Computed values

[r²SCAN+rVV10] perovskite BaTiO3 with 6 Hf for Ti in 8 formula units, one quasi-random cell, stress-free, space group P4mm (remark: not checked against measurements): ⟨Ba–X⟩ bond length = 2.918 angstrom, minimum Ba bond distance d_min = 2.868 angstrom, CN_eff(Ba) = 11.9, max. Ba displacement from ideal site = 0.06 angstrom, ⟨Hf–X⟩ bond length = 2.077 angstrom, minimum Hf bond distance d_min = 2.049 angstrom
[r²SCAN+rVV10] BaTiO3 perovskite (2 Y_Ba + 1 Ba vacancy per 8 f.u.), lowest arrangement found, stress-free, space group P4mm (remark: not checked against measurements; functionals give different forms of the perovskite cell): ⟨Ba–X⟩ bond length = 2.797 angstrom, minimum Ba bond distance d_min = 2.609 angstrom, CN_eff(Ba) = 11.0, max. Ba displacement from ideal site = 0.18 angstrom, ⟨Y–X⟩ bond length = 2.403 angstrom, minimum Y bond distance d_min = 2.331 angstrom
[r²SCAN+rVV10] Ba-substituted perovskite SrTiO3 (3 Ba on Sr sites per 4 formula units), lowest arrangement found, (110) film at +2% biaxial strain, space group Pm (remark: not checked against measurements; for one orientation of the dopants): ⟨Ba–X⟩ bond length = 2.843 angstrom, minimum Ba bond distance d_min = 2.753 angstrom, CN_eff(Ba) = 11.8, max. Ba displacement from ideal site = 0.12 angstrom, ⟨Sr–X⟩ bond length = 2.799 angstrom, minimum Sr bond distance d_min = 2.670 angstrom
[r²SCAN+rVV10] perovskite-type BaZrO3, (110) film at +2% biaxial strain, space group Ibam (remark: not checked against measurements): ⟨Ba–X⟩ bond length = 2.984 angstrom, minimum Ba bond distance d_min = 2.925 angstrom, CN_eff(Ba) = 11.8, max. Ba displacement from ideal site = 0.00 angstrom, ⟨Zr–X⟩ bond length = 2.117 angstrom, minimum Zr bond distance d_min = 2.105 angstrom
[r²SCAN+rVV10] Zr-substituted perovskite BaTiO3 (6 Zr on Ti sites per 8 formula units), one quasi-random cell, stress-free, space group P4mm (remark: not checked against measurements; its symmetry isn't settled): ⟨Ba–X⟩ bond length = 2.933 angstrom, minimum Ba bond distance d_min = 2.874 angstrom, CN_eff(Ba) = 11.9, max. Ba displacement from ideal site = 0.07 angstrom, ⟨Zr–X⟩ bond length = 2.091 angstrom, minimum Zr bond distance d_min = 2.057 angstrom
[r²SCAN+rVV10] RP Ba2HfO4, stress-free, space group I4/mmm (remark: not checked against measurements): ⟨Ba–X⟩ bond length = 2.857 angstrom, minimum Ba bond distance d_min = 2.631 angstrom, CN_eff(Ba) = 8.7, max. Ba displacement from ideal site = 0.07 angstrom, ⟨Hf–X⟩ bond length = 2.084 angstrom, minimum Hf bond distance d_min = 2.076 angstrom
[r²SCAN+rVV10] perovskite SrTiO3 with 1 Ba for Sr in 4 formula units, stress-free, space group Pm (remark: not checked against measurements; a lower form of the perovskite cell exists): ⟨Ba–X⟩ bond length = 2.797 angstrom, minimum Ba bond distance d_min = 2.739 angstrom, CN_eff(Ba) = 12.0, max. Ba displacement from ideal site = 0.05 angstrom, ⟨Sr–X⟩ bond length = 2.763 angstrom, minimum Sr bond distance d_min = 2.693 angstrom
[r²SCAN+rVV10] Ruddlesden-Popper Ba2ZrO4, stress-free, space group I4/mmm (remark: not checked against measurements; functionals give different space groups): ⟨Ba–X⟩ bond length = 2.865 angstrom, minimum Ba bond distance d_min = 2.619 angstrom, CN_eff(Ba) = 8.6, max. Ba displacement from ideal site = 0.07 angstrom, ⟨Zr–X⟩ bond length = 2.099 angstrom, minimum Zr bond distance d_min = 2.091 angstrom
[r²SCAN+rVV10] BaSnO3 defect pyrochlore, stress-free, space group Fd-3m (remark: not checked against measurements; the defect-pyrochlore cell's phonons weren't tested): ⟨Ba–X⟩ bond length = 2.672 angstrom, CN_eff(Ba) = 6, ⟨Sn–X⟩ bond length = 2.082 angstrom, CN_eff(Sn) = 6
[r²SCAN+rVV10] BaCeO3 defect pyrochlore, stress-free, space group Fd-3m (remark: not checked against measurements; the defect-pyrochlore cell's phonons weren't tested): ⟨Ba–X⟩ bond length = 2.709 angstrom, CN_eff(Ba) = 6, ⟨Ce–X⟩ bond length = 2.258 angstrom, CN_eff(Ce) = 6
[r²SCAN+rVV10] perovskite-type BaTiO3, (001) film clamped to the lattice of SrVO3, space group P4mm (remark: not checked against measurements): ⟨Ba–X⟩ bond length = 2.794 angstrom, minimum Ba bond distance d_min = 2.718 angstrom, CN_eff(Ba) = 10.9, max. Ba displacement from ideal site = 0.24 angstrom, ⟨Ti–X⟩ bond length = 1.895 angstrom, minimum Ti bond distance d_min = 1.799 angstrom